Computed values

spin-polarized r²SCAN+rVV10 on geometries relaxed without spin predicts that a polar Pca2_1 Hf0.5Zr0.5O2(001) slab between the Ti faces of two TiN(111) electrodes shorted together (8 cation planes thick, ordered alloy, rock-salt TiN strained to fit the film, abrupt single-domain model, polarization counted from cubic fluorite, with 1/6 O removed for each outermost cation at its top interface) (remark: not checked against measurements) has an energy per unit area for upward polarization relative to downward of 0.13 J m-2.